First-principles data

Task: estimate the r2SCAN+rVV10 result for the reaction F* + MoCl5 → Cl* + MoFCl4 on a-Al<sub>2</sub>O<sub>3</sub> (F coverage: 7.2 nm⁻²) (1.11 nm² cell) (remark: one patch of a glass that a learned potential made; other bonds change too; the slab has a lower form).
Answer: interatomic distance across the newly formed Cl–Al bond in the relaxed product 2.26 Å